Calculated properties

With r²SCAN, we obtain for YRh2PtB (P4/mmm) a formation energy of -0.9 eV/atom.

With GGA-PBEsol, we obtain for SrCaSb4 (P-1) (+0.5% biaxial strain in the (001) plane) a lowest optical phonon at the zone centre (negative if imaginary) of 38.78 cm⁻¹.

Calculations on MgPb3Se3Te (R3m, rhombohedral) with GGA-PBEsol yield a formation energy of -0.5 eV/atom.

With HSE06+D3(BJ), we obtain for In2Ga2STe3 (P3m1, trigonal) (-3% isotropic strain within the (0001) plane) a volume of 28 Å³/atom.

Calculations on CsRbHfCl6 (cesium rubidium hafnium chloride) (F-43m, cubic) with GGA-PBEsol yield a volume of 30 Å³/atom.

Calculations on CsPSO2 (Immm) with HSE06 yield a theoretical band gap of 4.8 eV.

Calculations on the Ru-Ga compound Ru2Ga3 (I4/mmm, tetragonal) with GGA-PBEsol yield a volume of 14 Å³/atom.

Calculations on the Hf-Ti-Ru-Zn compound HfTiRuZn (I4/mmm, tetragonal) with r²SCAN yield a formation energy of -0.5 eV/atom.

With r²SCANh, we obtain for Cd2AgAlTe4 (cadmium silver aluminum telluride) (I-42m, tetragonal) (using the Mg2AgAlTe4 cell parameters) a theoretical smallest direct gap of 1.954 eV.

With PBEsol+DMFT, we obtain for LaPdGeN (P4/nmm, tetragonal) a largest lasting moment of a d shell in the paramagnet of 0.024 μB, a largest instantaneous moment of a d shell of 0.737 μB and a mass enhancement of the quasiparticles of 1.012.

Calculations on SbOCl (P4/nmm, tetragonal) with SCAN+rVV10 yield a formation energy of -1.3 eV/atom. In the lab, SbOCl (P21/c) shows a formation enthalpy of -374 kJ/mol (298.15 K).

With PET-OMAD-S (machine-learned potential), we obtain for Ga3PAsN (Imm2, orthorhombic) an elastic Debye temperature of 388.0 K.

With GGA-PBEsol, we obtain for Ta2MoN3 (tantalum molybdenum nitride) (R32, rhombohedral) (uniaxial [0001] strain of +2%) a lowest optical phonon at the zone centre (negative if imaginary) of 198.0 cm⁻¹.

Calculations on Zn3CdO2S2 (C2) with GGA-PBEsol (remark: without LO-TO splitting) yield a highest zone-center phonon frequency of 464 cm-1.

With LDA, we obtain for Sn2PbSi (tin lead silicide) (P-6m2, hexagonal) (uniaxial [0001] strain of -1%) a density of states within about 0.2 eV of the Fermi level of 0.191 states/eV per atom.

Calculations on the Ca-La-In compound CaLaIn4 (Imm2, orthorhombic) with PET-OMat-S (machine-learned potential) yield a formation energy of -0.5 eV/atom.

Calculations on CaLaAg4 (Imm2) with HSE06 yield a theoretical band gap of 0.0 eV.

With r²SCAN+D3(BJ), we obtain for Be2Ge2PBiAs2 (C2) a volume of 21 Å³/atom.

Calculations on CsRbAuF6 (Cm) with vdW-DF-cx yield a theoretical band gap of 0.0 eV.

Calculations on the Hf-Au-Cu compound HfAuCu4 (F-43m, cubic) with WC yield a density of states within about 0.2 eV of the Fermi level of 0.523 states/eV per atom.

Calculations on Ba2HfZrO6 (barium hafnium zirconium oxide) (Fm-3m, cubic) (-1% isotropic strain within the (001) plane) with BEEF-vdW yield a volume of 15 Å³/atom.

Calculations on the Zr-Ti-Ga compound Zr4TiGa (P4/mmm, tetragonal) with HSEsol yield a theoretical band gap of 0.0 eV.

With r²SCAN+D3(BJ)-ATM, we obtain for CsIrTe2 (cesium iridium telluride) (R-3m, rhombohedral) (uniaxial [0001] strain of +2.25%) an energy relative to the unstrained cell of 2.440 meV/atom and a uniaxial stress, positive in tension of 1.135 GPa.

With r²SCAN, we obtain for Ba2PtSe (R-3m) a hole mass (harmonic mean over directions) of 0.369 m_e.